{"compound": "HfTi5N6", "space_group": "P-1", "system": "O substituting for N (next to 2 Hf and 4 Ti), 1 in 12", "method": "MACE-MPA-0 (machine-learned potential)", "substitution energy [eV]": -1.64}
{"compound": "Pb3S2Te", "space_group": "P-3m1", "system": "Se substituting for Te, 1 in 4", "method": "PET-OMat-S (machine-learned potential)", "substitution energy [eV]": -0.32}
{"compound": "layered perovskite Rb2MgF4", "system": "Na_{Mg}, substitution level 1/5", "method": "GGA-PBEsol", "substitution energy [eV]": 5.77}
{"compound": "Ti2GeSi3", "space_group": "P2", "system": "Bi substituting for Ge (site 1 of 2), 1 in 6", "method": "r2SCAN+SOC", "remark": "doubtful: it includes the strain energy of another functional's geometry", "substitution energy [eV]": 2.10}